DFT results

Within r2SCAN + T-matrix and Boltzmann transport, V on In's site in ZnInGaO4 [R3m] (ordered model, charge +1, 1 unpaired electron, no free-carrier scattering, 1e20 defects/cm³) (remark: this method missed its lab check on dopants that give free carriers; leaves out scattering by the defect's spin or reorientation; the change in the bonds probably reaches beyond the atoms calculated; the real, disordered material conducts heat much less well) is found to have a mean phonon-defect scattering rate from the mass change alone (0.5 THz) of 0.0049 ns⁻¹, a mean phonon-defect scattering rate from the mass change alone (1 THz) of 0.074 ns⁻¹, a mean phonon-defect scattering rate from the mass change alone (1.5 THz) of 0.38 ns⁻¹, a mean phonon-defect scattering rate from the mass change alone (2 THz) of 0.84 ns⁻¹, a mean phonon-defect scattering rate from the mass change alone (3 THz) of 12 ns⁻¹ and a mean phonon-defect scattering rate from the mass change alone (4 THz) of 15 ns⁻¹.